{"compound": "amorphous InGaZnO4 with 6.9 OH groups/nm²", "system": "surface Ga atom (bonded to 4 O, and to O of the adsorbate; 1.1 Å below the adsorbate-free surface's top heavy atom) beside the adsorbed product of the step O-MoF5* + H2O → O-MoF4(OH)* + HF (earlier: MoF6 binds at O-H and loses F as HF), 0.86 nm⁻² coverage", "method": "r²SCAN on r²SCAN+rVV10 geometries", "remark": "one small patch, and a learned potential made the glass; the surface is metastable, as it has a lower form; the product may have lower forms", "Ga Bader charge (ground state) [e]": 1.95, "Bader atomic charge q(Ga) in the core-hole final state, hole charge counted [e]": 2.36}
{"compound": "Ru", "space_group": "P63/mmc", "system": "cleavage fracture on a (0001) plane decorated with Ga_Ru substitutional defects, Ga coverage 3.95 atoms nm⁻² or 1 per 4 primitive 1×1 cells of the plane, no net cell charge, cut through a 2.13 Å interlayer gap, Ga embedded in the bulk before separation", "method": "r²SCAN", "remark": "r2SCAN probably overstates the clean faces' magnetism", "partial charge on gallium from Bader analysis [e]": 0.49, "shortest gallium-ruthenium distance [Å]": 2.675, "expansion perpendicular to the sheet [Å]": -0.02}
{"compound": "bare (010) face of beta-Ga2O3", "system": "surface Ga atom (bonded to 2 O, and to 2 F of the adsorbate; 0.2 Å below the adsorbate-free surface's top heavy atom) beside reacted NF3 (split into NO (with O from the slab, with no bond to the surface) and 3 × F (on Ga)), 0.73 nm⁻² coverage", "method": "r²SCAN on r²SCAN+rVV10 geometries", "remark": "the surface is metastable, as it has a lower form; other products may be lower", "Ga Bader charge (ground state) [e]": 1.98, "Bader atomic charge q(Ga) in the core-hole final state, hole charge counted [e]": 2.36}
{"compound": "Ta2N", "space_group": "P-31m", "system": "one excess Ga atom, N-site kick-out, with the displaced N kept in the cell", "method": "r²SCAN", "partial charge on gallium from Bader analysis [e]": -1.17, "atomic magnetic moment of gallium [μ_B]": 0, "V_rel [Å³]": 18.3, "shortest gallium-tantalum distance [Å]": 2.36, "shortest gallium-nitrogen distance [Å]": 2.68}
{"compound": "RhSi", "space_group": "Pnma", "system": "vacancy-mediated migration of Ga, Si-substitutional, in a pair with V_Si, axes chosen so that c > a > b", "method": "r²SCAN", "net Bader charge of the Ga atom in the transition state [e]": 0.52, "μ(Ga) at the transition state [μ_B]": 0, "V_rel (saddle point) [Å³]": 0.5, "closest Ga-Si contact in the saddle-point configuration [Å]": 2.38, "closest Ga-Rh contact in the saddle-point configuration [Å]": 2.40}
{"compound": "CuAu-I ordered InGaAs2", "space_group": "P-4m2", "system": "In on As's site, In and Ga in alternate (001) planes (the real alloy is mostly random), charge +2, atom: Ga with 3 As at 2.43 to 2.49 Å and 1 In at 2.57 Å, 2.6 Å from the defect", "method": "r²SCAN", "remark": "the ground state's spin is unsure", "net Bader charge on Ga in the ground state [e]": 0.44, "change in Ga Bader charge relative to the perfect crystal [e]": -0.24}
{"compound": "monoclinic ZrO2", "system": "Ga_Zr–Ga_Zr pair, charge -2, atom: Ga with 6 O at 1.94 to 2.32 Å, part of the defect", "method": "r²SCAN", "net Bader charge on Ga in the ground state [e]": 1.99}
{"compound": "MgO", "space_group": "Fm-3m", "system": "N_O–Ga_Mg pair, charge 0, atom: Ga with 1 N at 1.92 Å and 5 O at 2.10 to 2.11 Å, part of the defect", "method": "r²SCAN", "net Bader charge on Ga in the ground state [e]": 1.81}
{"compound": "ZrSi2", "space_group": "Cmcm", "system": "Ga_i diffusion, c < a < b setting", "method": "r²SCAN", "net Bader charge of the Ga atom in the transition state [e]": -0.30, "μ(Ga) at the transition state [μ_B]": 0, "V_rel (saddle point) [Å³]": 20.4, "closest Ga-Si contact in the saddle-point configuration [Å]": 2.32, "closest Ga-Zr contact in the saddle-point configuration [Å]": 2.69}
{"compound": "AlRu", "space_group": "Pm-3m", "system": "vacancy-mediated migration of Ga, on the Al sublattice, in a pair with one Al vacancy", "method": "r²SCAN", "remark": "a structure wasn't relaxed in its final electronic state; in the lowest pair an atom of Ru has filled the Al vacancy and left its own site empty", "Bader charge of Ga in the lowest-energy configuration [e]": 0.37, "Ga magnetic moment in the lowest-energy configuration [μ_B]": 0, "relaxation volume in the lowest-energy state [Å³]": -0.6, "shortest Ga–Ru interatomic distance in the most stable configuration [Å]": 2.57, "shortest Ga–Al interatomic distance in the most stable configuration [Å]": 2.98}
{"compound": "zinc-blende GaP", "system": "V_P–V_Ga pair, charge -2, atom: Ga with 4 P at 2.31 to 2.39 Å, 3.8 Å from the defect", "method": "r²SCAN", "net Bader charge on Ga in the ground state [e]": 0.77, "change in Ga Bader charge relative to the perfect crystal [e]": -0.03}
{"compound": "one Ga atom on free-standing monolayer 1H-MoS2 with O in place of both S atoms of one column", "system": "where it lands", "method": "r²SCAN+rVV10", "atoms-in-molecules (AIM) charge on Ga [e]": 0.77, "r_min(Ga–O) [Å]": 2.03}
{"compound": "HfZrO4", "space_group": "Pc", "system": "Ga on Hf's site next to Ti on Hf's site, polar orthorhombic phase, Hf and Zr in alternate (001) planes, charge -1, atom: Ga with 6 O at 1.91 to 2.35 Å, part of the defect", "method": "r²SCAN", "net Bader charge on Ga in the ground state [e]": 1.97}
{"compound": "zinc-blende GaAs", "space_group": "F-43m", "system": "N on As's site next to Zn on Ga's site, charge -1", "method": "r²SCAN", "average Bader charge of 3 Ga atoms 2.5 Å from the defect center [e]": 0.89, "average Bader charge of 3 As atoms 3.2 Å from the defect center [e]": -0.68, "average Bader charge of 5 As atoms 4.0 Å from the defect center [e]": -0.68, "average Bader charge of 5 Ga atoms 4.3 Å from the defect center [e]": 0.65, "average Bader charge of 3 As atoms 4.7 Å from the defect center [e]": -0.68}
{"compound": "V2N", "space_group": "P-31m", "system": "Ga_i center", "method": "r²SCAN", "partial charge on gallium from Bader analysis [e]": -0.99, "atomic magnetic moment of gallium [μ_B]": 0, "V_rel [Å³]": 17.5, "shortest gallium-vanadium distance [Å]": 2.20}
{"compound": "wurtzite AlN", "space_group": "P63mc", "system": "Ga on Al's site next to a vacancy of Al, charge -3, atom: Ga with 4 N at 1.85 to 2.00 Å, part of the defect", "method": "r²SCAN", "net Bader charge on Ga in the ground state [e]": 1.59}